Simulation summary

compound, case, functional, net spin on all the Al atoms [electrons], net spin on all the N atoms [electrons], net spin on all the Zn atoms [electrons], net spin on all the Zr atoms [electrons]
aluminum nitride (AlN), "defect pair of zirconium on the aluminum site and zinc on the aluminum site (ZrAl–ZnAl), spin-1/2 center with charge -1, near-Cs symmetry", r2SCAN on HSE06 geometries, 0.14, 0.22, 0.02, 0.62